Electron carriers in tetragonal ordered MgSn$_{0.5}$Si$_{0.5}$As$_{2}$ (I-4) was studied in HSE06 + SOC, where its maximum PF/τ at 300 K with a Seebeck coefficient of at least 100 μV/K in magnitude equals 9.2 ×10¹⁰ W/(m K² s) and its maximum PF/τ at 600 K with a Seebeck coefficient of at least 100 μV/K in magnitude equals 40 ×10¹⁰ W/(m K² s).
rhombohedral SrCaNF (R3m) was studied in r2SCAN, where its largest linear electro-optic coefficient equals 6.97 pm/V, its (n³r)_max equals 68.5 pm/V and its largest electro-optic n³r normalised to the permittivity along the field equals 5.14 pm/V.
In5P3S3 (Pmm2) (at 300 K) was studied in r²SCAN+rVV10, where its cubic-to-harmonic force ratio in percent at classical thermal displacements equals 19, its 4ph percentage of the scattering rate of heat-carrying modes equals 31 and its percentage of lattice thermal conductivity from wave-like tunnelling equals 2.
Within HSE06 + SOC, electron carriers in monoclinic C$_{12}$H$_{18}$BaN$_{8}$O$_{10}$ (C2) (remark: The electrons are so heavy that they may hop rather than move in bands, which the calculation assumes) is found to have a highest power factor normalised by the relaxation time at 300 K of 6.2 ×10¹⁰ W/(m K² s), a highest power factor normalised by the relaxation time at 600 K of 8.5 ×10¹⁰ W/(m K² s) and a highest power factor normalised by the relaxation time at 900 K of 8.2 ×10¹⁰ W/(m K² s).
Within r²SCAN+rVV10, rhombohedral TlTmSe$_{2}$ (R-3m) (300 K) is found to have a phonon frequency at 50% of cumulative κ$_{lat}$ (grain size 100 nm) of 55 cm^-1 and a phonon frequency at 90% of cumulative κ$_{lat}$ (grain size 100 nm) of 149 cm^-1.
monoclinic Ag$_{3}$P$_{11}$ (Cm) was studied in r2SCAN, where its wavenumber ν̃ of the most intense IR line equals 432 cm^-1, its I$_{IR}$ of the strongest band equals 64.1 km/mol, its sum of infrared (IR) band intensities equals 465 km/mol and its highest polar LO phonon frequency equals 482 cm^-1.
rhombohedral FeScF$_{6}$ (R-3) was studied in r²SCAN+U, where its ΔE$_{hull}$ equals 8 meV/atom and its crystal density equals 3.18 g/cm³.
Within HSE06 + SOC, holes in cubic ordered In$_{0.875}$Al$_{0.125}$Sb (F-43m) is found to have a highest power factor normalised by the relaxation time at 300 K of 4.5 ×10¹⁰ W/(m K² s), a highest power factor normalised by the relaxation time at 600 K of 13 ×10¹⁰ W/(m K² s) and a highest power factor normalised by the relaxation time at 900 K of 25 ×10¹⁰ W/(m K² s).
perovskite CaTcO$_{3}$ was studied in r²SCAN and HSE06, where its high-frequency dielectric constant equals 5.97, its ionic part of the relative permittivity equals 14.7, its refr. index equals 2.44, its birefringence magnitude equals 0.041, its normal-incidence reflectivity from ε$_{∞}$ equals 0.176 and its electronic contribution to the polarizability equals 8.62 Å³ per formula unit.
Within r2SCAN, Ba3In2O6 (I4/mmm) is found to have a S$_{11}$ + S$_{12}$ at 0 K of 4.82 1/TPa, a 0 K compliance matrix element S$_{13}$ of -1.78 1/TPa and a 0 K compliance matrix element S$_{33}$ of 7.77 1/TPa.
Within r2SCAN, CaLuO(BO3) (Pnma) is found to have a mean on-site force constant Φ$_{ii}$ of Ca of 145 N/m, a mean on-site force constant Φ$_{ii}$ of Lu of 267 N/m, a mean on-site force constant Φ$_{ii}$ of B of 605 N/m and a mean on-site force constant Φ$_{ii}$ of O of 277 N/m.
Within r2SCAN, cubic Ba$_{2}$PtZrO$_{6}$ (Fm-3m) (600 K) is found to have a cubic-to-harmonic force ratio in percent at classical thermal displacements of 20, a 4ph percentage of the scattering rate of heat-carrying modes of 10 and a percentage of lattice thermal conductivity from wave-like tunnelling of 10.
Within r2SCAN, trigonal Ag$_{2}$Cr$_{2}$TiS$_{6}$ (P-31m) is found to have a square root of the c-axis mean-square displacement (MSD) of Ag at 298 K of 0.111 Å, a 298 K rms displacement ⟨u_⊥c²⟩^(1/2) of silver atoms of 0.237 Å, a square root of the c-axis mean-square displacement (MSD) of Cr at 298 K of 0.099 Å, a 298 K rms displacement ⟨u_⊥c²⟩^(1/2) of chromium atoms of 0.084 Å, a square root of the c-axis mean-square displacement (MSD) of Ti at 298 K of 0.119 Å and a 298 K rms displacement ⟨u_⊥c²⟩^(1/2) of titanium atoms of 0.156 Å.
triclinic Rb$_{2}$Li$_{2}$GeO$_{4}$ (P-1) was studied in r2SCAN, where its u$_{rms}$(Ge) along a at 298 K equals 0.081 Å, its rms vibrational amplitude of Ge in the b direction at 298 K equals 0.087 Å, its square root of the c-axis mean-square displacement (MSD) of Ge at 298 K equals 0.092 Å, its u$_{rms}$(O) along a at 298 K equals 0.107 Å, its rms vibrational amplitude of O in the b direction at 298 K equals 0.117 Å and its square root of the c-axis mean-square displacement (MSD) of O at 298 K equals 0.116 Å.
AgCuGa2Te2Se2 (C2) was studied in r²SCAN + SOC (remark: The undoped crystal's own electrons and holes change the coefficient by 10 μV/K or more up to 10¹⁸ per cm³ at 600 K and up to 10¹⁹ at 900 K, and the second set's often at heavier doping and lower temperature too. Those values, of which some even have their sign reversed, hang on the gap, and on giving electrons and holes the same relaxation time. r2SCAN usually makes a gap too narrow. HSE06 gives these bands a gap of 1.07 eV), where its 300 K conductivity-to-relaxation-time ratio (undoped) equals 5e-05 ×10¹⁸ per Ω m s, its 600 K conductivity-to-relaxation-time ratio (undoped) equals 0.021 ×10¹⁸ per Ω m s and its 900 K conductivity-to-relaxation-time ratio (undoped) equals 0.21 ×10¹⁸ per Ω m s.
Within r2SCAN, Sr2La2O5 (Cmce) (at 300 K) is found to have an a-axis lattice thermal conductivity of 2.3 W m⁻¹ K⁻¹, a lattice thermal conductivity along the b axis of 1.9 W m⁻¹ K⁻¹ and a lattice part of the thermal conductivity along c of 2.3 W m⁻¹ K⁻¹.
Cs2CoSiO4 (Cmc21) was studied in r²SCAN+U, where its vibrational Helmholtz free energy at 50 K equals 61 meV/atom, its vibrational Helmholtz free energy at 100 K equals 57 meV/atom, its vibrational Helmholtz free energy at 200 K equals 40 meV/atom, its vibrational Helmholtz free energy at 298 K equals 15 meV/atom, its vibrational Helmholtz free energy at 600 K equals -97 meV/atom and its vibrational Helmholtz free energy at 1000 K equals -302 meV/atom.
cubic HoRuGa$_{3}$ (Pm-3m) was studied in r2SCAN, where its superconducting gap Δ neglecting 4f magnetic moments equals 0.040 meV, its λ$_{L}$ (no 4f moments) equals 65 nm, its coherence length ξ neglecting 4f moments equals 1800 nm, its electronic specific heat coefficient γ including electron-phonon enhancement equals 5.7 mJ/(K² mol of formula units), its density of states at the Fermi level for both spins equals 0.35 per eV per atom and its unscreened plasma energy ħω_pl equals 3.6 eV.
cubic RhAsS (P2$_{1}$3) was studied in r2SCAN, where its ε(0) equals 20.1.
Within r2SCAN, rhombohedral K$_{2}$SrBe$_{2}$F$_{8}$ (R-3m) (remark: has imaginary modes; without LO-TO splitting) is found to have a highest-frequency Γ mode without LO–TO splitting of 856 cm^-1.
Holes in rhombohedral BiInTe$_{2}$ (R3m) was studied in r²SCAN + SOC (remark: The undoped crystal's own electrons and holes change the coefficient by 10 μV/K or more up to 10²⁰ per cm³ at 300 K, up to 10²⁰ at 600 K and up to 10²⁰ at 900 K, and the second set's often at heavier doping and lower temperature too. Those values hang on the overlap, and on giving electrons and holes the same relaxation time. r2SCAN can close a real gap. HSE06 gives these bands no gap), where its Seebeck coefficient S at T = 900 K and doping concentration 1e+18 cm⁻³ equals 13 μV/K, its Seebeck coefficient S at T = 900 K and doping concentration 1e+19 cm⁻³ equals 19 μV/K, its Seebeck coefficient S at T = 900 K and doping concentration 1e+20 cm⁻³ equals 66 μV/K and its Seebeck coefficient S at T = 900 K and doping concentration 1e+21 cm⁻³ equals 93 μV/K.
Within r²SCAN+rVV10, AgBiO2 (P21/m) (remark: without LO-TO splitting) is found to have a highest-frequency Γ mode without LO–TO splitting of 580 cm^-1.
tetragonal LaBiCu$_{2}$O$_{2}$S$_{2}$ (P4mm) was studied in r2SCAN, where its average LO phonon energy equals 35 meV.
CuMgRhO4 (Imma) (at 300 K) was studied in r2SCAN, where its phonon frequency at 50% of cumulative κ$_{lat}$ (grain size 100 nm) equals 96 cm^-1 and its phonon frequency at 90% of cumulative κ$_{lat}$ (grain size 100 nm) equals 240 cm^-1.